Computed values

[TeF₂(OH)₂(H₂O)]⁰(aq), square pyramidal, singlet | B3LYP-D4/C-PCM with 12 explicit outer waters | average first-shell Te–F distance 2.063 Å | mean Te–O(hydroxo) distance 1.944 Å | average Te–Ow bond distance 2.702 Å | count of donated hydrogen bonds to outer-sphere water 3 | total number of HBs accepted from the outer solvating waters 2